crystal; space group; theory; mean density of states in a window of roughly ±0.4 eV centred on E_F [states/eV per atom]
cubic Ti2MnCo; Fm-3m, no. 225; rSCAN; 0.413